Calculated properties

r²SCAN, of the electrons alone, at long wavelengths gives Bi2S3 (R-3m) a birefringence of 0.867 and a refr. index of 3.429. PBEsol gives Lu2SnI2 (P-3m1) an electrical resistivity at 300 K of 88 μΩ-cm. an independent-particle absorption spectrum (r²SCAN, shifted to HSE06's gap) predicts that GaSi2As (R3m) has an independent-particle electronic dielectric constant of 10.90, an IPA birefringence Δn(0) in the static limit of 0.116, a static refractive index in the independent-particle approximation of 3.30, a difference in optical absorption threshold between polarizations of 0.74 eV and a calculated absorption onset relative to the band gap of 0.71 eV. PBEsol gives LiIrPtAl (F-43m) a formation energy per atom of -0.8 eV per atom. r²SCAN gives LaCo5P3 (Cmcm) a formation energy per atom of -0.7 eV per atom. r²SCAN predicts that ScSbO4 (Cmmm) has a calculated density of 5.38 g/cm3, an E_compound − E_competing phases of -83 meV atom⁻¹ and a cohesion energy of 5.54 eV per atom. r²SCAN gives SrSbSe2I (Pnma) a magnetic moment of 0.0 μB per atom. r²SCAN+rVV10 gives PdPS (Pbcn) an average volume per atom of 18 A^3/atom.